Relaxed structures from a DFT study of La on Hf's site next to P on Si's site in HfSiO4 (I41/amd)

They can include metastable forms, forms that only their symmetry keeps from distorting, and reference structures, such as a clean host or a free molecule. Many lattices were held, and may come from another functional. Learned potentials proposed many of the starting structures, and made any amorphous part.

A supercell with the defect (15 Hf, 1 La, 64 O, 1 P and 15 Si atoms, charge -2), relaxed in r2SCAN:
96
Lattice="-6.5812 -6.5812 -5.9708 -6.5812 6.5812 5.9708 -6.5812 6.5812 -5.9708" pbc="T T T"
O -13.18 0.438 -10.788
Si -13.169 1.64 -9.701
O -14.376 1.648 -8.626
O -11.955 1.648 -8.636
Hf -9.898 1.615 -8.224
O -10.077 -2.914 -7.813
O -9.996 -0.43 -7.826
O -16.43 3.712 -7.777
O -9.799 3.699 -7.831
O -13.128 3.699 -7.089
Si -9.675 -1.679 -6.766
Si -9.818 4.913 -6.759
Hf -13.162 1.652 -6.713
Si -16.424 4.923 -6.693
O -8.841 1.554 -6.332
O -11.184 1.67 -6.26
O -11.061 4.909 -5.75
O -10.99 -1.656 -5.67
O -8.639 4.927 -5.658
O -17.676 4.925 -5.645
O -15.238 4.923 -5.593
O -8.652 -1.632 -5.425
Si -9.97 1.621 -5.201
Hf -6.616 4.94 -5.209
Hf -6.549 -1.647 -5.069
Hf -13.057 4.926 -5.104
O -13.211 7.021 -4.862
O -6.572 -3.722 -4.798
O -13.137 0.41 -4.789
O -13.193 2.844 -4.786
O -6.57 0.357 -4.606
O -6.591 2.924 -4.633
O -16.518 6.998 -4.176
O -9.801 7.003 -4.167
O -9.929 0.431 -4.098
O -9.879 2.842 -4.142
Hf -16.544 4.927 -3.762
Hf -9.983 4.933 -3.752
Si -13.171 8.229 -3.797
Hf -9.863 -1.654 -3.705
Si -13.174 1.636 -3.724
Si -6.596 1.653 -3.651
O -11.899 4.968 -3.469
O -5.323 -1.691 -3.251
O -14.4 4.905 -3.307
O -7.823 4.978 -3.3
O -5.405 4.987 -3.344
O -7.765 -1.695 -3.216
O -14.463 8.215 -2.834
O -11.878 8.23 -2.84
O -14.409 1.621 -2.676
O -11.963 1.638 -2.648
O -7.822 1.641 -2.597
O -5.373 1.625 -2.597
Si -6.606 4.946 -2.251
Hf -9.861 8.209 -2.257
Si -6.541 -1.662 -2.162
Hf -3.313 1.638 -2.232
Hf -9.896 1.653 -2.226
O -9.866 -0.432 -1.787
O -3.23 -0.446 -1.849
O -9.901 3.71 -1.809
P -14.172 4.8 -1.762
O -9.882 6.155 -1.819
O -13.289 3.609 -1.25
O -6.572 3.723 -1.188
O -6.562 6.149 -1.161
O -6.55 -0.422 -1.146
O -13.275 5.899 -1.109
O -13.162 10.467 -1.138
Si -9.89 4.937 -0.753
La -13.158 8.202 -0.755
Hf -13.175 1.63 -0.747
Hf -6.593 1.633 -0.733
O -10.909 8.224 -0.373
O -4.514 1.597 -0.301
O -11.109 1.651 -0.337
O -8.68 1.654 -0.319
O -2.092 1.684 -0.344
O -8.558 8.195 -0.287
O -11.095 4.937 0.347
O -8.654 4.934 0.31
Si -9.897 1.644 0.742
Hf -6.494 4.942 0.695
Si -3.29 1.644 0.754
Si -9.781 8.213 0.757
O -6.577 2.879 1.112
O -9.928 2.864 1.799
O -3.261 2.856 1.829
O -9.871 7 1.826
O -9.863 9.428 1.825
Hf -9.827 4.922 2.221
O -7.77 4.951 2.613
O -5.353 4.95 2.637
Si -6.574 5.015 3.703
O -6.595 6.239 4.759

A supercell with the defect (15 Hf, 1 La, 64 O, 1 P and 15 Si atoms, charge -2), relaxed in HSE06:
96
Lattice="-6.5812 -6.5812 -5.9708 -6.5812 6.5812 5.9708 -6.5812 6.5812 -5.9708" pbc="T T T"
O -13.179 0.44 -10.79
Si -13.168 1.639 -9.701
O -14.373 1.644 -8.625
O -11.955 1.644 -8.634
Hf -9.897 1.614 -8.225
O -10.07 -2.913 -7.816
O -9.989 -0.432 -7.829
O -16.431 3.715 -7.779
O -9.801 3.702 -7.835
O -13.128 3.701 -7.089
Si -9.677 -1.679 -6.767
Si -9.816 4.913 -6.762
Hf -13.162 1.653 -6.713
Si -16.425 4.924 -6.694
O -8.844 1.562 -6.335
O -11.184 1.665 -6.261
O -11.056 4.909 -5.752
O -10.99 -1.654 -5.669
O -8.638 4.926 -5.661
O -17.674 4.927 -5.642
O -15.243 4.923 -5.59
O -8.657 -1.638 -5.424
Si -9.971 1.622 -5.202
Hf -6.616 4.939 -5.208
Hf -6.553 -1.646 -5.062
Hf -13.05 4.926 -5.101
O -13.206 7.024 -4.864
O -6.571 -3.724 -4.797
O -13.141 0.412 -4.79
O -13.19 2.842 -4.787
O -6.571 0.361 -4.609
O -6.59 2.919 -4.638
O -16.515 7.001 -4.175
O -9.806 7.006 -4.165
O -9.925 0.434 -4.098
O -9.882 2.839 -4.14
Hf -16.543 4.928 -3.764
Hf -9.983 4.933 -3.754
Si -13.169 8.23 -3.796
Hf -9.865 -1.654 -3.708
Si -13.174 1.635 -3.723
Si -6.595 1.653 -3.651
O -11.892 4.968 -3.482
O -5.328 -1.688 -3.253
O -14.397 4.905 -3.299
O -7.816 4.975 -3.305
O -5.403 4.984 -3.345
O -7.762 -1.692 -3.219
O -14.458 8.214 -2.83
O -11.881 8.231 -2.834
O -14.407 1.621 -2.675
O -11.965 1.638 -2.645
O -7.818 1.643 -2.595
O -5.374 1.627 -2.595
Si -6.603 4.945 -2.251
Hf -9.862 8.208 -2.258
Si -6.541 -1.661 -2.162
Hf -3.312 1.639 -2.233
Hf -9.896 1.654 -2.227
O -3.231 -0.448 -1.853
O -9.867 -0.435 -1.79
O -9.903 3.713 -1.811
P -14.178 4.8 -1.754
O -9.884 6.152 -1.821
O -13.301 3.608 -1.243
O -6.573 3.727 -1.184
O -6.564 6.146 -1.159
O -6.55 -0.423 -1.144
O -13.284 5.898 -1.098
O -13.158 10.469 -1.136
Si -9.894 4.937 -0.753
La -13.158 8.203 -0.754
Hf -13.176 1.629 -0.747
Hf -6.592 1.632 -0.733
O -10.907 8.222 -0.377
O -4.51 1.601 -0.305
O -11.106 1.652 -0.339
O -8.682 1.653 -0.322
O -2.093 1.68 -0.344
O -8.559 8.2 -0.29
O -11.095 4.937 0.35
O -8.66 4.934 0.313
Si -9.897 1.645 0.741
Hf -6.496 4.942 0.694
Si -3.29 1.644 0.753
Si -9.781 8.214 0.755
O -6.576 2.876 1.11
O -9.925 2.862 1.8
O -3.263 2.852 1.831
O -9.868 7.004 1.826
O -9.864 9.426 1.825
Hf -9.827 4.923 2.219
O -7.769 4.95 2.613
O -5.357 4.952 2.633
Si -6.574 5.016 3.704
O -6.595 6.238 4.759

A supercell with the defect (15 Hf, 1 La, 64 O, 1 P and 15 Si atoms, charge -2), relaxed in PBEsol:
96
Lattice="-6.5812 -6.5812 -5.9708 -6.5812 6.5812 5.9708 -6.5812 6.5812 -5.9708" pbc="T T T"
O -13.18 0.435 -10.797
Si -13.169 1.639 -9.702
O -14.378 1.647 -8.618
O -11.952 1.648 -8.627
Hf -9.897 1.614 -8.223
O -10.082 -2.913 -7.822
O -10.003 -0.43 -7.834
O -16.43 3.709 -7.785
O -9.8 3.697 -7.839
O -13.13 3.698 -7.082
Si -9.684 -1.678 -6.763
Si -9.819 4.913 -6.758
Hf -13.162 1.651 -6.716
Si -16.423 4.923 -6.692
O -8.832 1.547 -6.341
O -11.181 1.672 -6.272
O -10.996 -1.654 -5.66
O -11.065 4.909 -5.74
O -17.679 4.927 -5.638
O -15.234 4.923 -5.583
O -8.639 4.926 -5.647
O -8.651 -1.634 -5.425
Si -9.967 1.62 -5.201
Hf -6.616 4.94 -5.21
Hf -6.55 -1.648 -5.079
Hf -13.06 4.927 -5.108
O -13.208 7.019 -4.869
O -6.572 -3.721 -4.809
O -13.139 0.408 -4.8
O -13.196 2.845 -4.798
O -6.569 0.354 -4.62
O -6.59 2.926 -4.646
O -16.515 6.995 -4.166
O -9.803 7.001 -4.157
O -9.926 0.427 -4.09
O -9.877 2.843 -4.133
Hf -16.543 4.927 -3.76
Hf -9.99 4.932 -3.751
Si -13.169 8.23 -3.794
Hf -9.863 -1.654 -3.702
Si -13.173 1.635 -3.724
Si -6.595 1.652 -3.656
O -11.909 4.966 -3.465
O -5.404 4.986 -3.353
O -5.321 -1.691 -3.262
O -14.401 4.909 -3.318
O -7.829 4.976 -3.311
O -7.769 -1.695 -3.229
O -14.465 8.213 -2.823
O -11.874 8.233 -2.827
O -14.409 1.625 -2.664
O -11.96 1.635 -2.639
O -7.823 1.641 -2.592
O -5.37 1.624 -2.592
Si -6.609 4.944 -2.253
Hf -9.862 8.209 -2.255
Si -6.542 -1.661 -2.166
Hf -3.312 1.639 -2.232
Hf -9.894 1.652 -2.227
O -3.231 -0.443 -1.857
O -9.865 -0.43 -1.797
O -9.901 3.708 -1.82
P -14.177 4.806 -1.76
O -9.884 6.157 -1.829
O -13.276 3.616 -1.236
O -6.572 3.72 -1.179
O -6.563 6.15 -1.153
O -6.551 -0.42 -1.137
O -13.268 5.912 -1.104
O -13.163 10.458 -1.129
Si -9.888 4.936 -0.754
La -13.159 8.203 -0.755
Hf -13.174 1.632 -0.746
Hf -6.591 1.634 -0.735
O -2.089 1.687 -0.352
O -10.919 8.225 -0.38
O -11.109 1.649 -0.345
O -4.515 1.599 -0.313
O -8.675 1.655 -0.329
O -8.562 8.196 -0.302
O -8.649 4.934 0.319
O -11.094 4.937 0.356
Si -9.895 1.644 0.742
Hf -6.498 4.941 0.696
Si -3.29 1.645 0.754
Si -9.785 8.214 0.756
O -6.575 2.881 1.106
O -9.926 2.866 1.809
O -3.261 2.859 1.839
O -9.871 6.998 1.835
O -9.863 9.431 1.834
Hf -9.83 4.923 2.221
O -7.773 4.948 2.603
O -5.352 4.949 2.629
Si -6.576 5.012 3.704
O -6.6 6.237 4.771

A supercell with the defect (15 Hf, 1 La, 64 O, 1 P and 15 Si atoms, charge -2), relaxed in RPBE:
96
Lattice="-6.5812 -6.5812 -5.9708 -6.5812 6.5812 5.9708 -6.5812 6.5812 -5.9708" pbc="T T T"
O -13.183 0.432 -10.789
Si -13.17 1.641 -9.703
O -14.381 1.65 -8.626
O -11.949 1.649 -8.638
Hf -9.895 1.614 -8.22
O -10.089 -2.917 -7.809
O -10.007 -0.428 -7.823
O -16.43 3.706 -7.776
O -9.793 3.692 -7.826
O -13.132 3.695 -7.089
Si -9.679 -1.679 -6.765
Si -9.819 4.912 -6.756
Hf -13.163 1.651 -6.716
Si -16.423 4.923 -6.693
O -8.825 1.536 -6.329
O -11.181 1.68 -6.264
O -10.996 -1.655 -5.668
O -11.07 4.908 -5.747
O -8.637 4.925 -5.654
O -17.683 4.923 -5.648
O -15.228 4.922 -5.596
O -8.646 -1.628 -5.432
Si -9.964 1.62 -5.2
Hf -6.618 4.938 -5.211
Hf -6.545 -1.647 -5.081
Hf -13.06 4.927 -5.105
O -13.216 7.016 -4.859
O -6.573 -3.717 -4.803
O -13.137 0.404 -4.79
O -13.202 2.848 -4.787
O -6.567 0.353 -4.617
O -6.592 2.926 -4.641
O -16.513 6.991 -4.177
O -9.796 6.997 -4.167
O -9.932 0.425 -4.098
O -9.869 2.848 -4.143
Hf -16.544 4.926 -3.762
Si -13.171 8.23 -3.793
Hf -9.862 -1.654 -3.702
Si -13.174 1.634 -3.725
Si -6.595 1.651 -3.658
Hf -9.995 4.932 -3.747
O -11.913 4.969 -3.447
O -5.317 -1.694 -3.251
O -14.407 4.913 -3.32
O -7.838 4.976 -3.298
O -5.405 4.987 -3.346
O -7.772 -1.696 -3.219
O -14.466 8.216 -2.828
O -11.874 8.228 -2.834
O -14.413 1.62 -2.674
O -11.956 1.639 -2.65
O -7.827 1.637 -2.603
O -5.367 1.623 -2.603
Si -6.612 4.944 -2.253
Hf -9.864 8.209 -2.254
Si -6.542 -1.662 -2.166
Hf -3.312 1.637 -2.231
Hf -9.895 1.653 -2.227
O -9.865 -0.426 -1.786
O -3.229 -0.44 -1.845
O -9.905 3.705 -1.81
P -14.173 4.807 -1.764
O -9.89 6.161 -1.817
O -13.258 3.617 -1.256
O -6.571 3.715 -1.19
O -6.561 6.154 -1.163
O -6.552 -0.416 -1.147
O -13.255 5.918 -1.128
O -13.165 10.449 -1.14
Si -9.887 4.937 -0.753
La -13.159 8.201 -0.756
Hf -13.175 1.633 -0.746
Hf -6.593 1.633 -0.735
O -10.928 8.232 -0.368
O -11.114 1.65 -0.335
O -4.52 1.592 -0.3
O -8.672 1.658 -0.319
O -2.087 1.694 -0.344
O -8.563 8.189 -0.293
O -11.098 4.937 0.346
O -8.643 4.933 0.308
Si -9.895 1.644 0.742
Hf -6.492 4.94 0.694
Si -3.29 1.644 0.755
Si -9.788 8.213 0.757
O -6.575 2.885 1.116
O -9.928 2.869 1.8
O -3.262 2.863 1.828
O -9.878 6.994 1.825
O -9.861 9.433 1.827
Hf -9.827 4.922 2.221
O -7.775 4.948 2.612
O -5.347 4.944 2.64
Si -6.575 5.009 3.704
O -6.596 6.236 4.763
